Simulation summary

CO/Ti(0001), clean surface, coverage 0.84 per nm², intact by r²SCAN+rVV10 (remark: the slab's magnetism is unchecked; the slab's magnetism is probably much exaggerated) -> work function change on adsorption 0.10 eV, magnitude of the adsorbate's Hirshfeld spin moment 0.03 μB